Computed values

| Crystal | Space group | System | Functional | Mean atomic volume [Å3/atom] |
|---|---|---|---|---|
| tetragonal YGaN2 | P4/mmm | - | PET-OMat-S (machine-learned potential) | 13 |
| monoclinic In2GaAlO6 | Cm | - | SevenNet-0 (machine-learned potential) | 12 |
| AlB3N4 | Imm2 | at 3 GPa | PBE+D3(BJ) | 10 |
| orthorhombic RbCoVO4 | Pna2_1 | - | PBE+U | 18 |